1. TaNbV$_2$Se$_{10}$ in Cm: DFT (LDA) (remark: doubtful: it includes the strain energy of another functional's geometry) TaVSe$_5$–NbVSe$_5$ mixing energy (Pm endmembers as reference) -0.146 meV per atom